Simulation summary

- gaseous RhHCl, name: chlorohydridorhodium: G0W0@ωB97X-D3(BJ)//ωB97X-D3(BJ) (remark: not checked against measurements) IE of occupied level 1, numbered from the top with degenerate levels merged 9.3 eV, IE of occupied level 2, numbered from the top with degenerate levels merged 9.3 eV, IE of occupied level 3, numbered from the top with degenerate levels merged 9.6 eV, IE of occupied level 4, numbered from the top with degenerate levels merged 10.1 eV, IE of occupied level 5, numbered from the top with degenerate levels merged 10.3 eV, IE of occupied level 6, numbered from the top with degenerate levels merged 10.7 eV
- gaseous RuOCl2, name: dichlorooxoruthenium: G0W0@ωB97X-D3(BJ)//ωB97X-D3(BJ) (remark: not checked against measurements; a ground state's spin is unsure) IE of occupied level 1, numbered from the top with degenerate levels merged 10.1 eV, IE of occupied level 2, numbered from the top with degenerate levels merged 10.3 eV, IE of occupied level 3, numbered from the top with degenerate levels merged 11.9 eV, IE of occupied level 4, numbered from the top with degenerate levels merged 12.5 eV, IE of occupied level 5, numbered from the top with degenerate levels merged 13.1 eV, IE of occupied level 6, numbered from the top with degenerate levels merged 13.1 eV
- gaseous SiMe2I, name: iododimethylsilicon: G0W0@ωB97X-D3(BJ)//ωB97X-D3(BJ) (remark: not checked against measurements) IE of occupied level 1, numbered from the top with degenerate levels merged 7.9 eV, IE of occupied level 2, numbered from the top with degenerate levels merged 9.6 eV, IE of occupied level 3, numbered from the top with degenerate levels merged 9.8 eV, IE of occupied level 4, numbered from the top with degenerate levels merged 10.1 eV, IE of occupied level 5, numbered from the top with degenerate levels merged 11.1 eV, IE of occupied level 6, numbered from the top with degenerate levels merged 11.4 eV
- gaseous Ru(CO)3(py), name: tricarbonyl(pyridine)ruthenium: G0W0@ωB97X-D3(BJ)//ωB97X-D3(BJ) (remark: not checked against measurements) IE of occupied level 1, numbered from the top with degenerate levels merged 7.3 eV, IE of occupied level 2, numbered from the top with degenerate levels merged 8.0 eV, IE of occupied level 3, numbered from the top with degenerate levels merged 8.9 eV, IE of occupied level 4, numbered from the top with degenerate levels merged 10.6 eV, IE of occupied level 5, numbered from the top with degenerate levels merged 11.6 eV, IE of occupied level 6, numbered from the top with degenerate levels merged 11.9 eV
- gaseous ScCl3(thf), name: trichloro(tetrahydrofuran)scandium: G0W0@ωB97X-D3(BJ)//ωB97X-D3(BJ) (remark: not checked against measurements) IE of occupied level 1, numbered from the top with degenerate levels merged 10.9 eV, IE of occupied level 2, numbered from the top with degenerate levels merged 11.3 eV, IE of occupied level 3, numbered from the top with degenerate levels merged 11.5 eV, IE of occupied level 4, numbered from the top with degenerate levels merged 12.0 eV, IE of occupied level 5, numbered from the top with degenerate levels merged 12.0 eV, IE of occupied level 6, numbered from the top with degenerate levels merged 12.3 eV
- gaseous GeCl3(NiPr2), name: trichloro(diisopropylamino)germane: G0W0@ωB97X-D3(BJ)//ωB97X-D3(BJ) IE of occupied level 1, numbered from the top with degenerate levels merged 9.0 eV, IE of occupied level 2, numbered from the top with degenerate levels merged 11.4 eV, IE of occupied level 3, numbered from the top with degenerate levels merged 11.6 eV, IE of occupied level 4, numbered from the top with degenerate levels merged 11.8 eV, IE of occupied level 5, numbered from the top with degenerate levels merged 12.1 eV, IE of occupied level 6, numbered from the top with degenerate levels merged 12.4 eV
- gaseous Si(SiCl3), name: (trichlorosilyl)silicon: G0W0@ωB97X-D3(BJ)//ωB97X-D3(BJ) (remark: not checked against measurements) IE of occupied level 1, numbered from the top with degenerate levels merged 7.9 eV, IE of occupied level 2, numbered from the top with degenerate levels merged 9.4 eV, IE of occupied level 3, numbered from the top with degenerate levels merged 9.7 eV, IE of occupied level 4, numbered from the top with degenerate levels merged 11.9 eV, IE of occupied level 5, numbered from the top with degenerate levels merged 12.1 eV, IE of occupied level 6, numbered from the top with degenerate levels merged 12.3 eV
- gaseous n-Si4H10, name: tetrasilane: G0W0@ωB97X-D3(BJ)//ωB97X-D3(BJ) IE of occupied level 1, numbered from the top with degenerate levels merged 10.0 eV, IE of occupied level 2, numbered from the top with degenerate levels merged 10.5 eV, IE of occupied level 3, numbered from the top with degenerate levels merged 11.4 eV, IE of occupied level 4, numbered from the top with degenerate levels merged 12.3 eV, IE of occupied level 5, numbered from the top with degenerate levels merged 12.7 eV, IE of occupied level 6, numbered from the top with degenerate levels merged 13.1 eV
- gaseous MoO2(OEt), name: ethoxodioxomolybdenum: G0W0@ωB97X-D3(BJ)//ωB97X-D3(BJ) (remark: not checked against measurements) IE of occupied level 1, numbered from the top with degenerate levels merged 9.0 eV, IE of occupied level 2, numbered from the top with degenerate levels merged 11.2 eV, IE of occupied level 3, numbered from the top with degenerate levels merged 11.5 eV, IE of occupied level 4, numbered from the top with degenerate levels merged 12.2 eV, IE of occupied level 5, numbered from the top with degenerate levels merged 12.5 eV, IE of occupied level 6, numbered from the top with degenerate levels merged 12.8 eV
- gaseous PClBr2, name: dibromochlorophosphine: G0W0@ωB97X-D3(BJ)//ωB97X-D3(BJ) IE of occupied level 1, numbered from the top with degenerate levels merged 10.1 eV, IE of occupied level 2, numbered from the top with degenerate levels merged 10.8 eV, IE of occupied level 3, numbered from the top with degenerate levels merged 11.1 eV, IE of occupied level 4, numbered from the top with degenerate levels merged 11.4 eV, IE of occupied level 5, numbered from the top with degenerate levels merged 12.2 eV, IE of occupied level 6, numbered from the top with degenerate levels merged 12.5 eV
- gaseous CFClI2, name: chlorofluorodiiodomethane: G0W0@ωB97X-D3(BJ)//ωB97X-D3(BJ) IE of occupied level 1, numbered from the top with degenerate levels merged 9.7 eV, IE of occupied level 2, numbered from the top with degenerate levels merged 10.1 eV, IE of occupied level 3, numbered from the top with degenerate levels merged 10.5 eV, IE of occupied level 4, numbered from the top with degenerate levels merged 10.9 eV, IE of occupied level 5, numbered from the top with degenerate levels merged 11.4 eV, IE of occupied level 6, numbered from the top with degenerate levels merged 12.7 eV
- gaseous AsCl, name: arsenic monochloride: G0W0@ωB97X-D3(BJ)//ωB97X-D3(BJ) (remark: not checked against measurements) IE of occupied level 1, numbered from the top with degenerate levels merged 9.2 eV, IE of occupied level 2, numbered from the top with degenerate levels merged 12.3 eV, IE of occupied level 3, numbered from the top with degenerate levels merged 12.6 eV, IE of occupied level 4, numbered from the top with degenerate levels merged 12.9 eV, IE of occupied level 5, numbered from the top with degenerate levels merged 13.3 eV, IE of occupied level 6, numbered from the top with degenerate levels merged 17.8 eV